Calculated properties

* Al₂Ge₂Sr (P3̄m1): r2SCAN shear modulus G 45 GPa, Young's modulus 109 GPa
* Ag₄SbSe₅ (I4/m): r2SCAN shear modulus G 24 GPa, Young's modulus 64 GPa
* LuPdSn (P6̄2m): r2SCAN shear modulus G 28 GPa, Young's modulus 76 GPa
* MgPd₅Te (P4/mmm): r2SCAN shear modulus G 50 GPa, Young's modulus 133 GPa